First-principles data

Formula  Space group  Case  Method  Remark  Result
magnetoplumbite-type SrGa12O19  -  vacant O site (Va_{O}), Wyckoff position 6h (0.82, 0.64, 0.25)  r²SCAN with HSE06 band edges  further charges may be stable; By its imaginary polar vibration the perfect crystal would distort at 0 K, and these numbers are for the undistorted form  trap level Et − Ev (+2/+1) 2.37 eV; trap depth Ec − Et (+2/+1) 1.61 eV; trap level Et − Ev (+1/0) 2.95 eV; trap depth Ec − Et (+1/0) 1.03 eV
Y3Ag2Al3  #63  (010) facet, terminated by 2 Y over 2 Al  DFT (r2SCAN)  -  work function φ 3.22 eV
tetragonal ZrO2  -  Ar at an interstitial site (Ar_{i}), at the chemical potential limit most favorable to the defect  r²SCAN with HSE06 band edges  further charges may be stable  formation energy (charge +4, Fermi level at VBM) 0.11 eV; formation energy (charge +3, Fermi level at VBM) 2.22 eV; formation energy (charge +2, Fermi level at VBM) 3.29 eV; formation energy (charge +1, Fermi level at VBM) 6.20 eV; formation energy (charge 0, Fermi level at VBM) 7.51 eV; formation energy (charge -1, Fermi level at VBM) 12.67 eV
SrRu2O6  #193  (10-10) facet, terminated by a half layer of SrO2 over Ru, from the bulk band edges  hybrid DFT (HSE06)  -  electron affinity 4.63 eV
Sr9Sn3O2  #164  (0001) facet, terminated by Sr3Sn over O, Sr3Sn and O  DFT (r2SCAN)  -  outward relaxation of surface Sr atoms relative to the slab center 0.03 angstrom; outward relaxation of surface Sn atoms relative to the slab center -0.18 angstrom
Cs3Pr2PmS6  #12  vacant Pr site (Va_{Pr}), at the chemical potential limit most favorable to the defect  r²SCAN+rVV10 with HSE06 band edges  further charges may be stable  formation energy (charge -3, Fermi level at VBM) 7.71 eV
ordered Sc0.125Ga0.875N  #8  vacant Sc site (Va_{Sc}), at the chemical potential limit most favorable to the defect  r²SCAN with HSE06 band edges  -  formation energy with the Fermi level at midgap 5.94 eV
SrZn2Sb2  #164  vacant Zn site (Va_{Zn})  hybrid DFT (HSE06)  -  trap level Et − Ev (0/-1) 0.01 eV; trap depth Ec − Et (0/-1) 0.36 eV; trap level Et − Ev (-1/-2) 0.05 eV; trap depth Ec − Et (-1/-2) 0.33 eV
double perovskite Ba2InNbO6  -  F incorporated on the O sublattice (F_{O})  r²SCAN with HSE06 band edges  further charges may be stable  ZPL (h⁺ capture at q = 0) 4.16 eV; Franck–Condon relaxation energy on hole trapping by the 0 charge state 0.95 eV; ⟨ħω⟩ (h⁺ capture, initial q = 0) 79 meV; lower limit of the Huang-Rhys parameter for hole capture at q = 0 12.0; classical activation barrier to radiationless hole capture at a centre of charge 0 2.70 eV; emission peak energy for radiative hole capture in charge state 0 3.21 eV
FeBrCl  #36  -  r²SCAN+U+rVV10  -  area-normalized exfoliation energy 13.3 meV Å⁻²; exfoliation energy per atom 52 meV/atom; electrostatic potential step across the monolayer 0.09 eV; M_tot (monolayer) 4 μB per formula unit
L12 CuAu3  -  (110) facet, terminated by a half layer of Au over CuAu  DFT (r2SCAN)  -  work function φ 4.93 eV
Ca4Mn2O7  #64  (100) facet, terminated by 2 O over 2 Ca, from the bulk band edges  r²SCAN+U  -  VBM depth below vacuum 3.39 eV
Ba3ZnNb2O9  #164  vacant Ba site (Va_{Ba}), crystallographic site 2d, x/a = 1/3, y/b = 2/3, z/c = 0.34  hybrid DFT (HSE06)  further charges may be stable  trap level Et − Ev (+4/+3) 0.64 eV; trap depth Ec − Et (+4/+3) 3.71 eV; trap level Et − Ev (+3/+2) 0.82 eV; trap depth Ec − Et (+3/+2) 3.53 eV; trap level Et − Ev (+2/-2) 1.00 eV; trap depth Ec − Et (+2/-2) 3.35 eV
Mg6SeS5  #12  (10-1) facet, terminated by Mg6SeS5 over Mg6SeS5, from the bulk band edges  DFT (r2SCAN)  -  VBM depth below vacuum 5.45 eV
Zn3GaAlSe6  #146  Si incorporated on the Ga sublattice (Si_{Ga})  DD-RSH-CAM  further charges may be stable  trap level Et − Ev (+1/-1) 2.59 eV; trap depth Ec − Et (+1/-1) 0.53 eV
TeO3  #167  N incorporated on the O sublattice (N_{O})  r²SCAN with HSE06 band edges  -  number of unpaired spins in charge state +3 0.00; number of unpaired spins in charge state +2 1; number of unpaired spins in charge state +1 0.00; number of unpaired spins in charge state 0 1; number of unpaired spins in charge state -1 0.00
CdBeTe2  I-42d  Be vacancy  hybrid DFT (HSE06)  -  trap level Et − Ev (-1/-2) 0.77 eV; trap depth Ec − Et (-1/-2) 1.97 eV
SrSeO3  #62  (100) facet, terminated by O over Se  DFT (r2SCAN)  -  outward relaxation of surface O atoms relative to the slab center -0.19 angstrom
Sr2Si2Se5  #14  Sb incorporated on the Se sublattice (Sb_{Se}), at (0.09, 0.08, 0.94), Wyckoff 4e, for the growth condition that minimizes the defect's E_f  r²SCAN+rVV10 with HSE06 band edges  -  formation energy (charge +1, Fermi level at VBM) 0.30 eV; formation energy (charge 0, Fermi level at VBM) 1.37 eV; formation energy (charge -1, Fermi level at VBM) 2.65 eV
ordered MgGe0.5Si0.5N2  #31  Li incorporated on the Mg sublattice (Li_{Mg}), at the chemical potential limit most favorable to the defect  r²SCAN with HSE06 band edges  further charges may be stable  formation energy with the Fermi level at midgap 1.23 eV
SiO2  #20  self-trapped electron polaron  DFT (r2SCAN)  no self-trapped carrier was found  polaron stabilization energy 0.00 eV
chalcopyrite AgGaTe2  -  vacant Te site (Va_{Te})  DD-RSH-CAM  -  trap level Et − Ev (+2/0) 0.35 eV; trap depth Ec − Et (+2/0) 1.24 eV; trap level Et − Ev (0/-1) 0.85 eV; trap depth Ec − Et (0/-1) 0.73 eV; trap level Et − Ev (-1/-2) 0.98 eV; trap depth Ec − Et (-1/-2) 0.61 eV
Rb4Th2(P2Se6)3  #2  Br incorporated on the Se sublattice (Br_{Se}), 2i site at (0.27, 0.03, 0.98)  r²SCAN+rVV10 with HSE06 band edges  -  full width at half maximum of the emission band at 300 K for hole capture at charge 0 0.47 eV
BaSb2B2O7  R32  interstitial H  r²SCAN with HSE06 band edges  -  number of unpaired spins in charge state +1 0.00; number of unpaired spins in charge state 0 1; number of unpaired spins in charge state -1 0.00
Ca4P2Te  #122  (110) facet, terminated by a half layer of Ca over P, Ca, Te, Ca, P, 2 Ca and P, from the bulk band edges  hybrid DFT (HSE06)  -  VBM depth below vacuum 3.37 eV
bixbyite Sc2O3  -  C hopping between interstitial positions, q = +4  RPA+ on HSE06's orbitals  this method missed its lab check  migration energy barrier for 3D percolation 1.94 eV
2H-WS2  #194  vacancy–N defect pair (Va_{S}–N_{S})  hybrid DFT (HSE06)  -  binding energy of the complex (Fermi level at the valence band maximum, positive means attraction) 0.77 eV; binding energy of the complex (Fermi level in the middle of the gap, positive means attraction) 0.10 eV; binding energy of the complex (neutral defects, positive means attraction) 0.41 eV
Hf7ZrO16  P-1  Nb on Hf's site, site 2i at 0.33 0.09 0.97  DD-RSH-CAM  -  trap level Et − Ev (+1/0) 4.03 eV; trap depth Ec − Et (+1/0) 2.68 eV; trap level Et − Ev (0/-1) 4.82 eV; trap depth Ec − Et (0/-1) 1.88 eV
ZnAl2GeN4  #121  Si incorporated on the Al sublattice (Si_{Al}), atomic chemical potentials pinned by the products of host decomposition  r²SCAN with HSE06 band edges  -  formation energy (charge +1, Fermi level at VBM) -1.83 eV; formation energy (charge 0, Fermi level at VBM) 2.35 eV
PuHIBr  #160  -  hybrid DFT (HSE06)  -  calculated monolayer bandgap Eg 2.88 eV
MgSc2O4  #227  (100) facet, terminated by a half layer of Mg over Sc2O4  DFT (r2SCAN)  -  average surface energy 1.28 J m⁻²; offset of occupied surface levels above the VB edge 0.45 eV; mean tensile surface stress τ (in-plane average) 1.0 N/m
c-Zr3N4  I-43d  Si on N's site, in equilibrium with the phases into which the crystal would decompose  r²SCAN with HSE06 band edges  further charges may be stable  formation energy (charge +3, Fermi level at VBM) 6.37 eV; formation energy (charge +2, Fermi level at VBM) 7.79 eV; formation energy (charge +1, Fermi level at VBM) 8.47 eV; formation energy (charge 0, Fermi level at VBM) 10.00 eV; formation energy (charge -1, Fermi level at VBM) 11.18 eV